Crystal, Symmetry, System, Functional, Remark, Density of states within about 0.2 eV of the Fermi level [states/eV per atom]
Sr2MgNiIn6, P-3m1, "(10-10) surface plane, 17.9-Å-thick slab", BEEF-vdW, doubtful, 0.545